First-principles data

monoclinic B$_{2}$SbAs in Cm, no. 8 by HSE06 -> calculated band gap 1.28 eV
cubic hafnia by HSE06 -> calculated band gap 5.41 eV; vs experiment: HfO2 (phase not stated): band gap 5.9 eV
ZrAg3 in Pm-3m, on the lattice of VAg3 by HSE06 -> calculated band gap 0.00 eV
Ga2AlB2As5 in P1 by revPBE0 -> calculated band gap 1.96 eV
monoclinic CaLaY$_{2}$Te$_{4}$ in P2/m, no. 10, uniaxial strain ε = +1.6% along [001] by BEEF-vdW -> calculated band gap 0.00 eV
ZnV2O4 in I41/amd, +2% biaxial strain in the (001) plane by PBEsol -> calculated band gap 0.00 eV
monoclinic Cu$_{2}$TiS$_{3}$ in Cc, no. 9 by HSE06 -> calculated band gap 1.30 eV
boron subarsenide (B$_{6}$As), [0001], [11-20] shear strain component = +0.75% by LDA -> calculated band gap 2.62 eV; vs experiment: unstrained B6As (R-3m): band gap 3.2 eV
trigonal Ti$_{3}$CoIr$_{2}$Si$_{3}$ in P3m1, no. 156 by OFR2 -> calculated band gap 0.00 eV
BaCaHgP2 in No. 36 by AM05 -> calculated band gap 0.53 eV
orthorhombic Nb$_{3}$W in Immm, no. 71 by TPSS -> calculated band gap 0.00 eV
monoclinic MoTi$_{3}$S$_{6}$Se$_{2}$ in C2/m, no. 12 by PBEsol -> calculated band gap 0.00 eV
rhombohedral Pb$_{7}$S$_{3}$Se$_{3}$Te in R3m, no. 160, -1% equibiaxial strain in (0001) by vdW-DF -> calculated band gap 0.51 eV
trigonal W$_{2}$Re$_{2}$S$_{5}$Te$_{3}$ in P3m1, no. 156 by LDA -> calculated band gap 0.00 eV
tetragonal potassium thioarsenate in I-42m, no. 121 by r²SCANh -> calculated band gap 3.30 eV
AlO<sub>3</sub>Ti in R-3, #148, +1.5% biaxial (0001) strain at constant perpendicular cell length by mBEEF -> calculated band gap 0.00 eV